DFT results

According to PBEsol, a neutral V(B) center in zircon-type BNbO4 (36-atom supercell, elemental reference states) has a defect formation energy of 11.16 eV.
According to PBEsol, a neutral Li vacancy in ferroelectric LiNbO3 (R3c) (40-atom cell, from the pure elements) has a defect formation energy of 5.20 eV.
According to PBEsol, a neutral Si vacancy (next to 6 Hf and 2 Si) in C49 HfSi2 (Cmcm) (30-atom cell, Hf-rich) has a defect formation energy of 0.06 eV.
According to LAK, a neutral Li interstitial in Al5P2As3 (R3m) (40-atom cell, from the pure elements) (remark: doubtful: it includes the strain energy of another functional's geometry) has a defect formation energy of 0.98 eV.
At the r2SCAN+D3(BJ) level, a neutral In(i) center in RbInS2 (#140) (32-atom supercell, elemental reference states) shows a defect formation energy of 4.11 eV.
At the MACE-MPA-0 (machine-learned potential) level, a neutral Ti vacancy (site 3 of 3) in TaTi3Si4 (Pmmm) (32-atom cell, from the pure elements) shows a defect formation energy of 1.72 eV.
According to MACE-MPA-0 (machine-learned potential), a neutral Pb(Si) center in SnPb2SiGe4 (#38) (32-atom supercell, elemental reference states) has a defect formation energy of 0.09 eV.
At the SevenNet-0+D3(BJ) (machine-learned potential) level, a neutral V(Mo) center in ordered W0.5Mo0.5S2 (#187) (+2% biaxial (0001) strain, 24-atom supercell, elemental reference states) shows a defect formation energy of 5.73 eV.